First-principles data

With r2SCAN, we obtain for interstitial H in amorphous In-Sn oxide (In:Sn = 9:1) (charge -1, as a hydroxyl whose O is bonded to Sn at 2.20 Å, In at 2.26 Å, In at 2.32 Å, with the next O 1.39 Å from H) (remark: a learned potential made the glass; this method's wavenumbers just missed their lab check) a harmonic O-H stretch wavenumber of 2080 cm-1, a O-H bond length of 1.052 Å and a Bader charge of H of 0.62 e.

With r2SCAN, we obtain for interstitial H in amorphous In-Ge oxide (In:Ge = 5:1) (charge -1, as a hydroxyl whose O is bonded to In at 2.22 Å, In at 2.24 Å, In at 2.43 Å, with the next O 1.68 Å from H) (remark: a learned potential made the glass; this method's wavenumbers just missed their lab check) a harmonic O-H stretch wavenumber of 3090 cm-1, a O-H bond length of 0.995 Å and a Bader charge of H of 0.61 e.